First-principles data

Calculations on monoclinic lithium manganese oxide Li7Mn5O12 [P2/m] (-3% biaxial strain in the (100) plane, other dimensions held) with DFT (PBEsol) yield a net magnetic moment μ of 0.50 μ_B/atom.